DFT results

1. tetragonal RbCO in I4/mmm: r2SCAN+rVV10 calculated band gap 2.84 eV
2. rhombohedral In4NaI5 in R-3m, biaxial ε_∥ = +2.4%, (0001) plane: HSE06 calculated band gap 2.11 eV
3. Mg4ZnCdO6 in C2, +1% uniaxial strain along [010]: HSE12 calculated band gap 4.14 eV
4. orthorhombic ScSi2 (scandium disilicide) in Cmcm, [010]–[100] shear strain: +3%: r2SCAN+D3(BJ) calculated band gap 0.00 eV
5. trigonal B6P2AsSb3 in P3m1: HSE06 calculated band gap 0.67 eV
6. Cu2CdSnSe4 in Pmm2, +3% shear strain between [001] and [010]: r2SCAN calculated band gap 0.00 eV; vs expt.: unstrained Cu2CdSnSe4 (I-42m): band gap 0.9 eV
7. rhombohedral Ga3Zn3Au2 in R32: HSE06 calculated band gap 0.00 eV
8. cubic MoSnCu6S8 in F-43m, [110]–[001] shear strain: +3.6%: HSE06 calculated band gap 1.72 eV